When Zr2C (dizirconium carbide) in P-3m1 (on the lattice of Ti2C) is calculated with OFR2, the theoretical E_gap is 0.00 eV.